{"compound": "amorphous SiO₂ with 4.1 OH/nm²", "system": "WCl5 adsorbed on a full inhibitor layer of bis(dimethylamino)dimethylsilane (bound by SiMe2(NMe2)2 + H* → SiC4H12N* + C2H7N; 2.1 per nm²), supercell area of 1.45 nm²", "method": "r2SCAN+rVV10", "remark": "not checked against measurements; one patch of a glass that a learned potential made; the slab has a lower form", "molecular adsorption energy, E(surface + molecule) − E(surface) − E(molecule) [eV]": -1.11}
{"compound": "amorphous Si₃N₄ film surface with NH₂ and NH site densities of 4.3 and 4.3 nm⁻², respectively", "system": "hexanethiol adsorbed, supercell area of 1.16 nm²", "method": "optB88-vdW//r2SCAN+rVV10", "remark": "not checked against measurements; one patch of a glass that a learned potential made; the slab has a lower form", "molecular adsorption energy, E(surface + molecule) − E(surface) − E(molecule) [eV]": -1.03}
{"compound": "amorphous Al₂O₃ with 7.2 OH/nm²", "system": "bis(ethylbenzene)molybdenum adsorbed on a full inhibitor layer of ethanol (bound by EtOH + OH* → C2H5O* + H2O; 5.4 per nm²), supercell area of 1.11 nm²", "method": "HSE06-D3(BJ)//r2SCAN+rVV10", "remark": "not checked against measurements; crowded by its periodic images; one patch of a glass that a learned potential made; the slab has a lower form", "molecular adsorption energy, E(surface + molecule) − E(surface) − E(molecule) [eV]": -0.78}
{"compound": "amorphous HfO₂ with 6.7 OH/nm²", "system": "dichlorobis(cyclopentadienyl)hafnium adsorbed on a full inhibitor layer of butanethiol (bound by BuSH + OH* → C4H9S* + H2O; 3.3 per nm²), supercell area of 1.19 nm²", "method": "ωB97M-V//r2SCAN+rVV10", "remark": "not checked against measurements; one patch of a glass that a learned potential made", "molecular adsorption energy, E(surface + molecule) − E(surface) − E(molecule) [eV]": -0.97}
{"compound": "clean (100)-oriented TiN surface", "system": "tricarbonyl(cycloheptatriene)molybdenum adsorbed on a full inhibitor layer of acetic acid (bound by AcOH → C2H3O2* + ½ H2; 5.6 per nm²), less one molecule per cell,, supercell area of 1.78 nm²", "method": "optB88-vdW//r2SCAN+rVV10", "remark": "not checked against measurements", "molecular adsorption energy, E(surface + molecule) − E(surface) − E(molecule) [eV]": -1.25}
{"compound": "clean W(110) surface", "system": "imidazole adsorbed, supercell area of 1.13 nm²", "method": "rev-vdW-DF2//r2SCAN+rVV10", "remark": "this method missed its lab check on desorption", "molecular adsorption energy, E(surface + molecule) − E(surface) − E(molecule) [eV]": -2.49}
{"compound": "bare Ru(0001)", "system": "tetrakis(dimethylamido)hafnium adsorbed on a full inhibitor layer of butanal (bound by butanal → C4H7O* + ½ H2; 3.8 per nm²), less one molecule per cell,, 1.57 nm² cell", "method": "optB88-vdW//r2SCAN+rVV10", "remark": "not checked against measurements", "molecular adsorption energy, E(surface + molecule) − E(surface) − E(molecule) [eV]": -0.88}
{"compound": "clean Cu(111) surface", "system": "HfCl4 adsorbed on a full inhibitor layer of 1-octanethiol (bound by OctSH → C8H17S* + ½ H2; 6.1 per nm²), supercell area of 1.48 nm²", "method": "rev-vdW-DF2//r2SCAN+rVV10", "remark": "not checked against measurements", "molecular adsorption energy, E(surface + molecule) − E(surface) − E(molecule) [eV]": -0.29}
{"compound": "clean Mo(110) surface", "system": "bis(ethylcyclopentadienyl)ruthenium adsorbed on a full inhibitor layer of acetylacetone (enol) (bound by Hacac → C5H7O2* + ½ H2; 3.3 per nm²), supercell area of 1.54 nm²", "method": "rev-vdW-DF2//r2SCAN+rVV10", "remark": "not checked against measurements", "molecular adsorption energy, E(surface + molecule) − E(surface) − E(molecule) [eV]": -0.57}